r2SCAN meta-GGA run on PtBaAs2 in P2/m, monoclinic (remark: doubtful) finished: electron-phonon mass enhancement parameter λ = 0.164, 300 K electron mean free path = 18.50 nm
r2SCAN meta-GGA run on Sc4Sb3Se in Pm-3m finished: electron-phonon mass enhancement parameter λ = 0.223, 300 K electron mean free path = 9.623 nm
r2SCAN meta-GGA run on Al4MgCa in F-43m, cubic finished: electron-phonon mass enhancement parameter λ = 0.521, 300 K electron mean free path = 9.241 nm
r2SCAN meta-GGA run on InCu2Ag in Ama2, orthorhombic finished: electron-phonon mass enhancement parameter λ = 0.371, 300 K electron mean free path = 13.53 nm
DFT (PBEsol) run on Au, +2% [110] uniaxial strain finished: electron-phonon mass enhancement parameter λ = 0.172, 300 K electron mean free path = 35.63 nm [experiment: unstrained Au (Fm-3m): electron–phonon coupling constant = 0.13 (femtosecond pump-probe reflectivity)]
r2SCAN meta-GGA run on TiWSiGe3 in Amm2, orthorhombic finished: electron-phonon mass enhancement parameter λ = 0.328, 300 K electron mean free path = 9.745 nm
r2SCAN meta-GGA run on Mo2TaCN2 in Cm, monoclinic finished: electron-phonon mass enhancement parameter λ = 0.426, 300 K electron mean free path = 7.511 nm
r2SCAN meta-GGA run on ScAuCu in Cmcm, on the lattice of ScNiCu finished: electron-phonon mass enhancement parameter λ = 0.333, 300 K electron mean free path = 9.312 nm
r2SCAN meta-GGA run on AlMoNb2 in Ama2, orthorhombic, keeping the W2MoAl lattice (remark: doubtful) finished: electron-phonon mass enhancement parameter λ = 1.335, 300 K electron mean free path = 1.231 nm
r2SCAN meta-GGA run on W2SiGe3 in Amm2, orthorhombic finished: electron-phonon mass enhancement parameter λ = 0.101, 300 K electron mean free path = 29.71 nm
DFT (PBEsol) run on V3Co in Pm-3n finished: electron-phonon mass enhancement parameter λ = 0.292, 300 K electron mean free path = 5.224 nm
r2SCAN meta-GGA run on WTi2C3 in Cm, on the lattice of WMo2C3 (remark: doubtful) finished: electron-phonon mass enhancement parameter λ = 0.989, 300 K electron mean free path = 1.234 nm
r2SCAN meta-GGA run on SnPtSb in Pmn2_1, orthorhombic finished: electron-phonon mass enhancement parameter λ = 0.361, 300 K electron mean free path = 11.13 nm
r2SCAN meta-GGA run on V7Pt in Im-3m finished: electron-phonon mass enhancement parameter λ = 0.516, 300 K electron mean free path = 6.077 nm
r2SCAN meta-GGA run on NbTaGe2Si2 in Amm2, orthorhombic finished: electron-phonon mass enhancement parameter λ = 0.304, 300 K electron mean free path = 12.38 nm
DFT (PBEsol) run on AlGa2N2P in P3m1, trigonal, +2% (11-20) biaxial strain, out-of-plane dimension fixed (remark: doubtful) finished: electron-phonon mass enhancement parameter λ = 0.218, 300 K electron mean free path = 22.92 nm